Computed values

Task: estimate the HSE03 result for Ru2PtNi [Cmmm] (+1.6% biaxial strain in the (100) plane).
Answer: DOS near EF (about ±0.2 eV) 1.032 states/eV per atom, average Fermi velocity 4.828 10⁵ m/s, elastic strain energy 10.02 meV atom⁻¹ and average in-plane stress (tensile positive) 6.937 GPa

Task: estimate the r²SCAN result for InGaSc₃N₅ [Imm2].
Answer: atomic volume 11.3 Å^3/atom

Q: What does GGA-PBEsol give for Al₃CuCo₂ [Cmmm]?
A: The theoretical Eg is 0.00 eV.

Task: estimate the r²SCAN result for caesium peroxide [Cmce] (+1.5% strain applied along the [010] axis).
Answer: unit cell dimension a 7.541 Å, unit-cell parameter b 7.822 Å, unit-cell parameter c 7.170 Å, theoretical density 4.677 g/cm^3, mean nearest-neighbor separation 2.229 Å and shortest O–neighbor distance in the first coordination shell 1.495 Å
As measured, unstrained CsO (Immm) has a density of 4.74 g/cm³ (powder, X-ray density).

Task: estimate the LDA result for NaBiSe2 [R-3m].
Answer: atomic volume 25.4 Å^3/atom

Q: What does r²SCAN give for InSc₂YN₄ [Pmmm]?
A: The atomic volume is 12.6 Å^3/atom.

Q: What does GGA-PBEsol give for ZnNiY₂Si₂ [Pmm2] (pressurized to 10 GPa) (remark: doubtful: it relaxed to a cell whose proportions differ from the given one's by over 8%; without LO-TO splitting)?
A: The highest Γ-point phonon frequency is 397 cm^-1.

Task: estimate the r²SCAN result for Al₂Cs₂P₂S [C2/m] (-2% equibiaxial strain in (001)) (remark: without LO-TO splitting).
Answer: highest Γ-point phonon frequency 461 cm^-1